{"formula": "WSSe", "sg": "P6̄m2", "case": "P6̄m2 chemical order, 35% hetero-pairs", "xc": "LDA", "remark": "doubtful: it includes the strain energy of another functional's geometry", "energy relative to the ordered P3m1 structure [meV/atom]": 0.586}
{"formula": "W₂SSe₃", "sg": "P3̄m1", "case": "P3̄m1 chemical order, 5% hetero-pairs", "xc": "GFN1-xTB (tight binding)", "energy relative to the ordered P3m1 structure [meV/atom]": 4.508}
{"formula": "MoSSe", "sg": "P-6m2", "xc": "LDA", "remark": "doubtful: it includes the strain energy of another functional's geometry", "energy relative to the ordered P3m1 structure [meV/atom]": 2.667}
{"formula": "Zn2SeTe", "sg": "Pmn21", "case": "Pm order with 50% unlike pairs", "xc": "PBEsol", "energy relative to the ordered P3m1 structure [meV/atom]": -7.431}
{"formula": "In4Se3S", "sg": "P-6m2", "xc": "r2SCAN", "remark": "doubtful: it includes the strain energy of another functional's geometry", "energy relative to the ordered P3m1 structure [meV/atom]": 0.047}
{"formula": "CdZnO₂", "sg": "Pmn2₁", "case": "Pm chemical order, 50% hetero-pairs", "xc": "PBEsol", "energy relative to the ordered P3m1 structure [meV/atom]": -29.73}
{"formula": "Mo₂SSe₃", "sg": "P3̄m1", "case": "P3̄m1 chemical order, 20% hetero-pairs", "xc": "HSE06", "remark": "doubtful: it includes the strain energy of another functional's geometry", "energy relative to the ordered P3m1 structure [meV/atom]": 0.938}
{"formula": "MgCdZnO₃", "sg": "P3̄m1", "case": "P3̄m1 chemical order, 0% hetero-pairs", "xc": "PBEsol", "energy relative to the ordered P3m1 structure [meV/atom]": 3.112}
{"formula": "Zr₂SSe₃", "sg": "P3̄m1", "case": "P3̄m1 chemical order, 12% hetero-pairs", "xc": "rev-vdW-DF2", "energy relative to the ordered P3m1 structure [meV/atom]": -0.210}
{"formula": "ZrTaWC3", "sg": "P-3m1", "case": "P-3m1 order with 33% unlike pairs", "xc": "LDA", "remark": "doubtful: it includes the strain energy of another functional's geometry", "energy relative to the ordered P3m1 structure [meV/atom]": -2.601}
{"formula": "W₂S₃Se", "sg": "P6̄m2", "case": "P6̄m2 chemical order, 15% hetero-pairs", "xc": "MACE-MPA-0+D3(BJ) (machine-learned potential)", "energy relative to the ordered P3m1 structure [meV/atom]": 1.904}
{"formula": "HfZrN₂", "sg": "P6̄m2", "xc": "LAK", "remark": "doubtful: it includes the strain energy of another functional's geometry", "energy relative to the ordered P3m1 structure [meV/atom]": 1.116}